First-principles data

According to r²SCAN+rVV10, the reaction HfCp2Me2 → Hf(C5H5)2Me* + Me* (HfCp2Me2 = bis(cyclopentadienyl)dimethylhafnium) on clean (110) surface of tungsten (supercell area of 1.13 nm²) has a net Bader charge of the reacting W atom at the TS of 0.10 e, a net Bader charge of the reacting Hf atom at the TS of 1.88 e and a net Bader charge of the reacting C atom at the TS of -0.56 e.